rev-vdW-DF2 run on CH2CNH* on NiSi(010) (Ni/Si termination, cell with b < a < c) (remark: this method missed its lab check) finished: adsorption energy (negative if bound) = -2.85 eV, formation energy (against CH4(g), NH3(g) and H2(g)) = 1.45 eV